According to ωB97X-D3(BJ), the pre-reactive complex for gas-phase ligand exchange between Hf(C2H5)F3 and Zn(C2H5)2 to form Hf(C2H5)2F2 and Zn(C2H5)F (singlet) has a r_Zn–F (bond formed during the reaction) of 2.69 angstrom and a Mayer bond order of the new Zn–F bond made by the reaction of 0.06.
According to r2SCAN+rVV10, Zn-substituted polar orthorhombic ZrO2 with Zn on 3.12% of cation sites and 1.56% of the O sites vacant to compensate it ((001) film at +2% biaxial strain, one quasi-random Zr31ZnO63 cell, uniform polarization reversal with oxygen crossing the cation planes, through Pbcm) has a mean anion displacement relative to the cations of 0.751 angstrom and an anion effective charge Z_eff averaged over its displacement of -2.05 e.
At the r2SCAN level, a defect pair of a Nb-on-Hf substitution and the N interstitial in monoclinic HfO2 [P21/c] (in its lowest form at each charge) (remark: the pair may not be bound; the supercell may bias an open shell's anisotropy; not checked against measurements) shows an algebraically smallest eigenvalue of Pij, the elastic dipole tensor, in the +3 charge state with EF at the valence-band edge (positive if the crystal expands) of -3.1 eV, an elastic dipole tensor, middle principal component, q = +3, EF at VBM, positive if the defect expands the lattice of 4.8 eV and a largest principal value of the elastic dipole tensor in charge state +3 with the Fermi level at the VBM (positive for lattice expansion) of 9.3 eV.
At the ωB97M-V//r2SCAN+rVV10 level, the reaction O-Ge(OEt)3* + Sb(SiMe3)3 → O-Ge(OEt)2(Sb(SiMe3)2)* + SiMe3(OEt) (ligand swap with a co-reactant; following O-H* + Ge(OEt)4 → O-Ge(OEt)3* + EtOH; the grafted Ge is bonded to one O of the surface) on hydroxylated α-cristobalite SiO2(101) with 4.9 single silanols per nm² (1.63 nm² cell) (remark: not checked against measurements) shows a binding energy before reaction (negative if bound) of -0.86 eV, a net reaction energy including product desorption, from separated reactants to separated products of -1.09 eV, a reaction energy from separated reactants to separated products, best site found of -1.38 eV, a reaction energy from separated reactants to adsorbed products, before desorption of -1.99 eV and an energy required to desorb the gaseous product of 0.90 eV.
At the r2SCAN level, an O atom (of a hydroxyl; neighbours In at 2.18 Å (which has 5 O), In at 2.20 Å (6 O), Zn at 2.38 Å (5 O); H at 0.998 Å; 1.0 Å from the defect) at interstitial H (charge +1; as a hydroxyl; nearest metals Zn at 2.4 Å, Ga at 2.4 Å, In at 2.4 Å, In at 2.5 Å and Zn at 2.6 Å) in In-Ga-Zn oxide (amorphous, 5:1:3 metal atomic ratio) (remark: not checked against measurements; a learned potential made the glass; without the cell's charged background, about 0.2 eV higher per unit of positive charge; with the core hole its sign may differ) shows an O 1s binding energy shift in the initial-state approximation, relative to the O mean in the pristine film of 0.48 eV and an initial-state O 1s core-level shift (CLS) from the same atom's binding energy in the pristine structure of 0.80 eV.
According to PBEsol on HSE06 geometries, a Rh-on-Zn substitution in wurtzite ZnO (charge +2, spin 1/2, about Cs symmetry, nucleus: Zn with 4 O at 1.92 to 2.09 Å, 3.0 Å from the atom with the most spin, mean of 2 alike) (remark: the isotropic part lacks core polarization) has an isotropic hyperfine coupling constant of ⁶⁷Zn of -2.47 MHz and a ⁶⁷Zn anisotropic hyperfine constant b (A∥ = a + 2b) of 0.16 MHz.
According to transition-state theory with Eckart tunneling on r2SCAN-D4//ωB97X-D3(BJ) (ωB97X-V for some structures), the gas-phase oxidative addition Ru(cymene) + CH3OH → RuH(cymene)(CH3O) (cymene: p-cymene) (remark: the same calculation in ωB97M-V missed its lab check on rates; needs a change of spin, so may be far slower; another path, which needs no crossing of spins, may set the rate; may be far slower at low pressure) has a log10 of the high-pressure-limit rate constant (cm³ molecule⁻¹ s⁻¹) for the singlet pathway at 100 °C of -10.7, a log10 of the high-pressure-limit rate constant (cm³ molecule⁻¹ s⁻¹) for the singlet pathway at 200 °C of -11.8, a log10 of the high-pressure-limit rate constant (cm³ molecule⁻¹ s⁻¹) for the singlet pathway at 300 °C of -12.5 and a log10 of the high-pressure-limit rate constant (cm³ molecule⁻¹ s⁻¹) for the singlet pathway at 400 °C of -13.0.
According to r2SCAN molecular dynamics, the recoil ejection of SiF from the surface of rearranged form of amorphous Si3N4 with NH2 and NH, then modified (added HF: 0.9 per nm²) (kick along the outward normal to the group SiF as a whole, which has 3 Si-N bonds to the surface and whose Si lies 2.60 Å below the highest atom, 1.16 nm² cell at 0 K, one trajectory after a recoil of 17.08 eV, the departing fragment being the kicked atoms with any ligands that hung on them, less any that have broken away) (remark: a learned potential made the glass) has a Δz(t = 88.47 fs) of the outgoing fragment of 3.51 angstrom, a Δz(t = 113.37 fs) of the outgoing fragment of 4.01 angstrom, a Δz(t = 144.12 fs) of the outgoing fragment of 4.51 angstrom and a Δz(t = 182.4 fs) of the outgoing fragment of 5.01 angstrom.
At the level of a mean-field microkinetic model on RPBE//rev-vdW-DF2 (worse than guessing on published processes), three-step thermal ALD of Ru on Ru(10-11) using (ethylbenzene)(1,3-cyclohexadiene)Ru, then O2, then H2 (doses: 10 Pa for 2 s then 100 Pa for 10 s then 100 Pa for 10 s, with 5 s purges, PhEt: ethylbenzene, chd: 1,3-cyclohexadiene) (remark: this model missed its lab check; the model has no sink for the precursor's carbon, so any that stays limits growth; saturation is unsure, as dense layers rebuild the surface; etching; that may be false, as this functional puts deposition too far uphill) shows a net Ru atom uptake per ALD cycle at 300 °C of -0.20 atoms/nm².
According to B3LYP-D4/C-PCM, the second transition state in the aqueous cleavage of the Si-Si bond of Si(OH)-Si at a corner of a ten-atom cage cut from silicon and capped with H, as on a (111) face (a cluster model of silicon) by OH⁻ (3 further explicit waters, etchant at 1 mol/L, associative path; at this point: Si-Si breaks and H transfer) has a Si–Si distance to the leaving group of 4.130 angstrom and an imaginary frequency magnitude of 1064 cm⁻¹.
At the ωB97M-V/SMD//B3LYP-D4 level, the aqueous cleavage of the Si-C bond of Si(OH)2-CH2 in the ring Si(OH)2CH2(SiH2CH2)2 (a cluster model of SiC or SiCO) by HF (3 further explicit waters, etchant at 1 mol/L, an alternative to the lowest path found, dissociative path) (remark: this method missed its lab check) shows a ΔG‡ at 25 °C (maximum rise in G from the reactants or any prior minimum) of 184.4 kJ mol⁻¹.
At the rev-vdW-DF2 level, CH2N(CH2)CH2CH2N adsorbed on Al-terminated Ni2Al3(10-11) shows a net atoms-in-molecules (AIM) charge of the adsorbate of -3.25 e, a work function shift on adsorption at 1 adsorbate per 1.21 nm² of -0.55 eV and a highest harmonic vibrational frequency of the adsorbate of 2983 cm⁻¹.
At the r2SCAN+rVV10 level, initially bare GaAs(110), after adsorbing 11.8 H per nm² (1.35 nm² cell) (remark: a rebuilt layer, which a real surface needn't reach; from a provisional projection) shows an average ICOHP of the intact Ga–As back bonds before surface modification (lifted surface Ga bonded to 2 added H) of -5.55 eV and a post-modification average ICOHP of the intact back-bonds to As from a raised surface Ga coordinated to 2 added H of -4.34 eV.
At the rev-vdW-DF2 level, Bi ad-cluster of 2 atoms on a freestanding MoS2 sheet one layer thick, lacking one in 16 of its top S atoms (unreacted with the surface) (remark: the same calculation in r2SCAN+rVV10 missed its lab check; the flat form isn't level) shows an energy of the heaped or upright form relative to the flat-lying form of 0.30 eV.
At the HSE06-D3(BJ)//r2SCAN+rVV10 level, the reaction O-H* + AlMe2Cl → O-AlMe2* + HCl (first ligand exchange) on hydroxylated Al2O3(0001) of the α phase, with 15.3 bridging OH groups per nm² (1.37 nm² cell) (remark: the saddle may be that of another motion) shows a computed band gap Eg of the thin slab with surface states at the transition-state geometry of 5.06 eV.
According to LAK on r2SCAN geometries, an O atom (bonded to 1 In, 1 Ga and 2 Zn at 1.80 to 2.16 Å) in a-InGaZnO4 (cooling rate 3 K/ps) (defect-free, quenched sample 6) (remark: such values missed their lab check; a learned potential made the glass) has a ¹⁷O C_Q of -2.19 MHz.